Calculated properties

According to r²SCAN, NaSi4Y [I-4m2] has a V/N of 19.6 Å3/atom.
At the r²SCAN level, Ge2Li5Zn2 [P-3m1] shows a calculated bandgap energy of 0.00 eV.
At the HSE06 level, LaNb7O12 [P21/c] shows a net spin moment of 0.00 μ_B/atom.
At the r²SCAN level, SrPd6As4 [P-6m2] shows a formation enthalpy of -0.55 eV/atom.